1. Hf3InN2 (space group P63/mmc), (0001) surface plane: the study of adsorption in HSE06+D4 (starting from r2SCAN's structures) H* adsorption energy ΔE_ads (hybrid DFT, HSE06+D4) -1.585 eV
2. BaCu2Al3 (space group Cmcm), (110) surface: the study of adsorption in HSE06+D4 (starting from r2SCAN+rVV10's structures) H* adsorption energy ΔE_ads (hybrid DFT, HSE06+D4) -0.54 eV
3. WTaSi (space group Pnma), (2 1 0) surface plane: the study of adsorption in HSE06+D4 (starting from r2SCAN's structures) H* adsorption energy ΔE_ads (hybrid DFT, HSE06+D4) -1.05 eV
4. Zr3Al3C5 (space group P63/mmc), (0001) surface: the study of adsorption in HSE06+D4 (starting from r2SCAN's structures) (remark: on one of two sides that nearly tie) H* adsorption energy ΔE_ads (hybrid DFT, HSE06+D4) -1.12 eV
5. Ru4CaB4 (space group I41/acd), (1 1 2) surface plane: the study of adsorption in HSE06+D4 (starting from r2SCAN's structures) H* adsorption energy ΔE_ads (hybrid DFT, HSE06+D4) -1.083 eV
6. CrSi2-type TaGe2, (11-21) surface plane: the study of adsorption in HSE06+D4 (starting from r2SCAN's structures) H* adsorption energy ΔE_ads (hybrid DFT, HSE06+D4) -0.41 eV, S* adsorption energy ΔE_ads (hybrid DFT, HSE06+D4) -1.81 eV, ΔE_H* − ΔE_S* at the HSE06-D4 level 1.40 eV
7. GaSc3O6 (space group Ia-3), (1 1 1) surface plane: the study of adsorption in HSE06+D4 (starting from r2SCAN's structures) H* adsorption energy ΔE_ads (hybrid DFT, HSE06+D4) 0.76 eV
8. SnHgCu2Se3S (space group Cm), (0 0 1) surface plane: the study of adsorption in HSE06+D4 (starting from r2SCAN+rVV10's structures) (remark: on one of two sides that nearly tie) H* adsorption energy ΔE_ads (hybrid DFT, HSE06+D4) 0.89 eV